Computed values

Sb in place of one Ru atom 4.4 Å below the Ru(10-11) surface
functional: BEEF-vdW on rescaled rev-vdW-DF2 geometries
remark: the same calculation in rev-vdW-DF2 missed its lab check on pure metals
Sb-on-Ru defect formation energy E_f (chemical potentials: gas-phase SbH3 − 3/2 H2 for Sb, elemental solid for Ru): -0.56 eV

Hf in place of one Si atom 0.6 Å below the Si-terminated hexagonal MoSi2(10-11) surface
functional: r2SCAN+rVV10 on rescaled rev-vdW-DF2 geometries
remark: the same calculation in rev-vdW-DF2 missed its lab check on pure metals
formation energy of substitutional Hf on the Si site (referenced to the elemental solids): -0.29 eV
E_seg (vs. equivalent site 4.5 Å deep, negative when this site is preferred): -1.72 eV

NiAl(100) slab with one Ru atom substituted at the Ni site 4.3 Å below its Al-terminated surface
functional: rev-vdW-DF2
remark: this method missed its lab check on pure metals; the clean slab may be magnetic
Ru_Ni defect formation energy (μ_Ru from solid Ru, μ_Ni from ferromagnetic bulk Ni): 0.03 eV